Simulation summary

[r²SCAN+rVV10] single adatom of Sb at a step of type A (square microfacet) on Ir(111) (remark: this method missed its lab check on barriers): upper-terrace diffusion barrier (hopping) = 0.352 eV, Ed for hopping along the lower side of the step edge = 0.745 eV, barrier for adatom descent by rolling over the step edge, from the upper-edge site = 0.235 eV, step-edge (Ehrlich–Schwoebel) barrier for interlayer hopping, descent saddle minus terrace saddle = -0.130 eV